First-principles data

With HSE06, we obtain for interstitial H in zinc-blende GaAs (space group F-43m) (charge 0, spin 1/2, about C3v symmetry, nucleus: As with 1 H at 1.71 Å and 3 Ga at 2.42 Å, with the most spin) (remark: this charge is never the stable one; the isotropic part lacks core polarization; in a test radical the isotropic part was over 25% off the all-electron value) a principal ⁷⁵As hyperfine value (smallest in size) of 99.1 MHz, a principal ⁷⁵As hyperfine value (middle in size) of 99.1 MHz and a principal ⁷⁵As hyperfine value (largest in size) of 496 MHz.